Computed values

Formula; Space group; Case; Method; Remark; Result
VWS2Se2; No. 187; -; PBE+D3(BJ); -; "D(E) averaged from about 0.2 eV below to about 0.2 eV above EF 0.241 states/eV per atom; spin polarisation in the vicinity of the Fermi level -6.79 %; largest local spin magnetic moment μ_spin 0.784 μB"
FeS; No. 186; -; PBEsol; doubtful; "D(E) averaged from about 0.2 eV below to about 0.2 eV above EF 1.057 states/eV per atom; avg. Fermi velocity vF 2.670 10⁵ m/s"
Co4HfZrSi4; No. 12; -; PBEsol; -; D(E) averaged from about 0.2 eV below to about 0.2 eV above EF 0.542 states/eV per atom
TiNbSiGe; No. 25; -; PBEsol; -; D(E) averaged from about 0.2 eV below to about 0.2 eV above EF 0.545 states/eV per atom
Ni3Ir; No. 25; -; AM05; -; "D(E) averaged from about 0.2 eV below to about 0.2 eV above EF 1.744 states/eV per atom; avg. Fermi velocity vF 1.799 10⁵ m/s; spin polarisation in the vicinity of the Fermi level -39.94 %; largest local spin magnetic moment μ_spin 0.682 μB"
PbSi2CGe2; No. 8; -; RPBE; doubtful; D(E) averaged from about 0.2 eV below to about 0.2 eV above EF 0.330 states/eV per atom
TaTi3Si4; No. 47; -1.5% uniaxial strain along [100]; PBEsol; -; "D(E) averaged from about 0.2 eV below to about 0.2 eV above EF 0.568 states/eV per atom; ΔE vs. the undeformed cell 1.561 meV atom⁻¹; σ_uniaxial (tensile > 0) -2.453 GPa"
LaAu2Si2; No. 139; -; PBE; -; "D(E) averaged from about 0.2 eV below to about 0.2 eV above EF 0.279 states/eV per atom; Drude plasma energy ħω_p averaged over directions 4.778 eV; ab-plane unscreened plasma frequency 4.724 eV; ħω_p,c 4.883 eV; direction-averaged resistivity scaling figure of merit (ρ0λ) 17.22 10⁻¹⁶ Ω m²; resistivity–mean free path product in the basal plane 18.29 10⁻¹⁶ Ω m²"
rock-salt ZrN; No. 225; -; PBE; -; "D(E) averaged from about 0.2 eV below to about 0.2 eV above EF 0.338 states/eV per atom; avg. Fermi velocity vF 10.07 10⁵ m/s"
bcc In; -; -; PBE; -; "D(E) averaged from about 0.2 eV below to about 0.2 eV above EF 0.489 states/eV per atom; avg. Fermi velocity vF 13.73 10⁵ m/s; elastic stiffness coefficient c11 34.24 GPa; elastic stiffness coefficient c12 34.18 GPa; elastic stiffness coefficient c44 9.02 GPa"
Zr2Sn2Te3Se5; -; sheet, on the lattice of Zr2Ti2Te3Se5; PBE; -; D(E) averaged from about 0.2 eV below to about 0.2 eV above EF 0.219 states/eV per atom
MnCo7; No. 35; +3% uniaxial strain along [100]; PBE; -; "D(E) averaged from about 0.2 eV below to about 0.2 eV above EF 1.256 states/eV per atom; spin polarisation in the vicinity of the Fermi level -30.61 %; largest local spin magnetic moment μ_spin 2.669 μB; ΔE vs. the undeformed cell 5.474 meV atom⁻¹; σ_uniaxial (tensile > 0) 4.179 GPa"